1. CuMoO4-III (P-1), (010) surface, 14.5 Å film: r2SCAN (remark: not the ground state; doubtful: two programs disagree under PBEsol) maximum site-projected spin moment 0.698 μB
2. CaFeSbO5 (C2/c): PBEsol+U maximum site-projected spin moment 4.148 μB
3. monoclinic CaV3O8 (C2/m), (110) slab, 4.7 Å film: PBEsol maximum site-projected spin moment 0.719 μB
4. monoclinic gadolinium niobate, Ru at the Nb position, 1 in 4: HSE06 maximum site-projected spin moment 6.944 μB
5. BaOsF6 (R-3m): r2SCAN+D3(BJ)-ATM maximum site-projected spin moment 1.209 μB
6. monoclinic AuBiO2 (C2/m), neutral Bi on the Au site (site 2 of 2), 32-atom cell: HSE06 (remark: doubtful: differences from other cells or methods may come from unequal k-meshes, smearings or other settings) maximum site-projected spin moment 0.371 μB
7. hexagonal BaMnCO3F2 (P6_3/m): BLYP maximum site-projected spin moment 4.551 μB
8. orthorhombic lanthanum vanadite, (100) slab, 11.0 Å film: HSE06 (remark: not the ground state) maximum site-projected spin moment 1.594 μB
9. K2MnI6 (Fm-3m): HSE06 maximum site-projected spin moment 4.032 μB
10. HfZr2Co3 (P-3m1): HISS (remark: doubtful) maximum site-projected spin moment 1.693 μB
11. rhombohedral La2NiTiO6 (R-3), (11-20) slab, 5.6 Å film: HSE06 (remark: not the ground state) maximum site-projected spin moment 1.697 μB
12. triclinic Ta2MnSe4 (P-1): HSE06 maximum site-projected spin moment 4.369 μB
13. orthorhombic NiTeO4 (Imma), (110) slab, 8.5 Å film: TASK (remark: not the ground state) maximum site-projected spin moment 0.941 μB
14. monoclinic Sr2FeAs2O6 (C2/m): r2SCAN maximum site-projected spin moment 3.488 μB
15. tetragonal RbGdTe4 (P4/nbm), (100) slab, 13.5 Å film: HSEsol maximum site-projected spin moment 7.100 μB
16. quadruple perovskite CaCu3Mn4O12 (Im-3): N12 maximum site-projected spin moment 2.409 μB
17. rhombohedral NiCr2TiO6 (R3): PBEsol maximum site-projected spin moment 2.475 μB
18. orthorhombic Li2MnBr2Cl2 (Pmm2): SCAN maximum site-projected spin moment 4.525 μB
19. monoclinic LiMgFeO3 (C2): r2SCAN+rVV10 maximum site-projected spin moment 3.995 μB
20. SnSi3 (P-4m2), neutral Si vacancy (site 3 of 5), 24-atom cell: BLYP maximum site-projected spin moment 0.014 μB
21. VSn3S3Se5 (Pm): HSEsol maximum site-projected spin moment 1.205 μB
22. orthorhombic copper germanate: MVS (remark: not the ground state) maximum site-projected spin moment 0.662 μB
23. monoclinic copper(II) hexafluorozirconate (CuZrF6) (C2/m): PBEsol maximum site-projected spin moment 0.772 μB
24. orthorhombic BaGdAuSe3 (Cmcm): PBEsol maximum site-projected spin moment 6.912 μB